First-principles data

1. trigonal TiSnS2Se2 [P-3m1], at the lattice parameters of TiPtS2Se2: HSE06+D3(BJ) (remark: doubtful: the gap is so narrow that the bands may be crossed or inverted) computed VBM–CBM gap 0.13 eV
2. Sc2CrS4 [C2/m]: DFT (r2SCAN) computed VBM–CBM gap 0.00 eV